At the r2SCAN ΔSCF on r2SCAN+rVV10 geometries level, an S atom (bonded to 2 C, and to 2 Cu of the surface) of intact adsorbed Et2S on bare Cu(111) slab (coverage = 1.14/nm2) (remark: not checked against measurements) shows a core-level S 2p3/2 binding-energy shift (relative to S bonded to 2 C in gaseous Et2S, after adding the adsorbate-free surface's work function) of 0.10 eV, an initial-state part of the S 2p3/2 shift (relative to S bonded to 2 C in gaseous Et2S, after adding the adsorbate-free surface's work function) of 2.98 eV and a final-state (screening) part of the S 2p3/2 shift (relative to S bonded to 2 C in gaseous Et2S, after adding the adsorbate-free surface's work function) of -2.88 eV.
At the CCSD(T) with a fixed core hole on r2SCAN+rVV10 geometries level, an S atom (bonded to O and 2 Cl) of gaseous thionyl chloride (SOCl2) (molecule in isolation) shows a S 2p3/2 CLS relative to S coordinated to 2 H in an isolated H2S molecule of 4.17 eV.
At the HSE06 ΔSCF on r2SCAN+rVV10 geometries level, an S atom (in SH; bonded to H, and to 2 Zn of the surface) of reacted H2S (split into SH (on Zn) and H (on O)) on bare wurtzite ZnO(10-10) surface (coverage = 0.75/nm2) (remark: not checked against measurements; other products may be lower) shows a S 2p3/2 CLS relative to S coordinated to 2 H in an isolated H2S molecule of -2.57 eV.
At the r2SCAN ΔSCF on r2SCAN+rVV10 geometries level, an S atom (in SH; bonded to H, and to Si of the surface; donating an H bond to N) of the adsorbed product of the step NH2* + H2S → SH* + NH3 on Si3N4(10-10) (β phase, NH2: 4.5 nm⁻², NH: 4.5 nm⁻²) (coverage = 0.76/nm2) (remark: not checked against measurements; the product may have lower forms) shows a S 2p3/2 CLS relative to S coordinated to 2 H in an isolated H2S molecule of -4.15 eV, an initial-state contribution to the S 2p3/2 core-level shift relative to S bonded to 2 H in gas-phase H2S of -1.81 eV and a screening contribution to the S 2p3/2 binding energy shift with respect to S bound to 2 H atoms in gaseous H2S of -2.34 eV.